DFT results

r2SCAN gives Y2CoZn16 (R3m) an elastic stiffness C11 of 174 GPa, an elastic stiffness C12 of 62.6 GPa, an elastic stiffness C13 of 52.9 GPa, an elastic stiffness C33 of 179 GPa, an elastic stiffness C44 of 52.7 GPa and an elastic stiffness C14 of -4.2 GPa.
r²SCAN+rVV10 gives CuAl(SO4)2Cl·14H2O (P-1) an elastic stiffness C44 of 13.2 GPa, an elastic stiffness C55 of 7.5 GPa, an elastic stiffness C66 of 14.0 GPa, an elastic stiffness C14 of 0.3 GPa, an elastic stiffness C15 of 0.4 GPa and an elastic stiffness C16 of 0.3 GPa.